Task: estimate the DFT-r2SCAN result for C$_4$CoHgN$_4$S$_4$ [I$\bar{4}$].
Answer: c$_v$ at 298 K 0.528 J g⁻¹ K⁻¹

Task: estimate the r2SCAN+rVV10 result for tetragonal Ag$_2$CdI$_4$ [I$\bar{4}$2m].
Answer: c$_v$ at 298 K 0.206 J g⁻¹ K⁻¹

Task: estimate the r2SCAN+rVV10 result for CaBi$_2$O$_4$ (calcium bismuth oxide) [C2/m].
Answer: c$_v$ at 298 K 0.282 J g⁻¹ K⁻¹

Task: estimate the r2SCAN+rVV10 result for MgTe [Pmmn].
Answer: c$_v$ at 298 K 0.309 J g⁻¹ K⁻¹

Task: estimate the DFT-r2SCAN result for Li$_2$CdZrF$_8$ (lithium cadmium zirconium fluoride) [I$\bar{4}$].
Answer: c$_v$ at 298 K 0.670 J g⁻¹ K⁻¹

Task: estimate the DFT-r2SCAN result for BaSm2O4 [Pnma].
Answer: c$_v$ at 298 K 0.300 J g⁻¹ K⁻¹

Task: estimate the DFT-r2SCAN result for Dy$_3$NiGaSe$_7$ (dysprosium nickel gallium selenide) [P6$_3$].
Answer: c$_v$ at 298 K 0.246 J g⁻¹ K⁻¹

Q: What does DFT-r2SCAN give for Ba$_2$CuO$_8$P$_2$ [C2/m]?
A: The c$_v$ at 298 K is 0.430 J g⁻¹ K⁻¹.

Q: What does DFT-r2SCAN give for ordered GaSb$_{0.125}$As$_{0.875}$ [F$\bar{4}$3m]?
A: The c$_v$ at 298 K is 0.309 J g⁻¹ K⁻¹.

Q: What does DFT-r2SCAN give for CaMg$_2$O$_8$P$_2$ [P$\bar{3}$]?
A: The c$_v$ at 298 K is 0.766 J g⁻¹ K⁻¹.

Q: What does r2SCAN+rVV10 give for KCdCl3 [Pnma]?
A: The c$_v$ at 298 K is 0.464 J g⁻¹ K⁻¹.

Q: What does DFT-r2SCAN give for AsLi$_2$NaO$_4$ [Pmn2$_1$]?
A: The c$_v$ at 298 K is 0.826 J g⁻¹ K⁻¹.

Q: What does DFT-r2SCAN give for AgMg$_2$AlS$_4$ (silver magnesium aluminum sulfide) [I$\bar{4}$2m]?
A: The c$_v$ at 298 K is 0.560 J g⁻¹ K⁻¹.

Task: estimate the DFT-r2SCAN result for matlockite-type ClNdO.
Answer: c$_v$ at 298 K 0.334 J g⁻¹ K⁻¹

Task: estimate the r2SCAN+rVV10 result for ordered Mg$_{0.5}$Cd$_{0.5}$Te$_{0.5}$Se$_{0.5}$ [Cc].
Answer: c$_v$ at 298 K 0.276 J g⁻¹ K⁻¹

Task: estimate the r2SCAN+U result for MnO$_3$S [R$\bar{3}$].
Answer: c$_v$ at 298 K 0.667 J g⁻¹ K⁻¹

Q: What does DFT-r2SCAN give for AlVO$_4$ (aluminum vanadium oxide) [I$\bar{4}$]?
A: The c$_v$ at 298 K is 0.721 J g⁻¹ K⁻¹.

Q: What does DFT-r2SCAN give for SrF$_2$ (strontium fluoride) [P$\bar{6}$2m]?
A: The c$_v$ at 298 K is 0.540 J g⁻¹ K⁻¹.

Q: What does DFT-r2SCAN give for ordered BeGe$_{0.5}$Si$_{0.5}$N$_2$ [I$\bar{4}$]?
A: The c$_v$ at 298 K is 0.616 J g⁻¹ K⁻¹.

Task: estimate the DFT-r2SCAN result for Ga$_3$VO$_7$ (gallium vanadium oxide) [R3m].
Answer: c$_v$ at 298 K 0.539 J g⁻¹ K⁻¹

Task: estimate the DFT-r2SCAN result for Ba3Nb2O2(PO4)4 [P-1].
Answer: c$_v$ at 298 K 0.457 J g⁻¹ K⁻¹

Q: What does DFT-r2SCAN give for NaNb3O8 [Pmmn]?
A: The c$_v$ at 298 K is 0.528 J g⁻¹ K⁻¹.

Q: What does DFT-r2SCAN give for BaCuO$_2$ (barium copper oxide) [Cmcm]?
A: The c$_v$ at 298 K is 0.368 J g⁻¹ K⁻¹.

Task: estimate the DFT-r2SCAN result for Rb$_3$TlIn$_2$O$_6$ (rubidium thallium indium oxide) [C2/m].
Answer: c$_v$ at 298 K 0.333 J g⁻¹ K⁻¹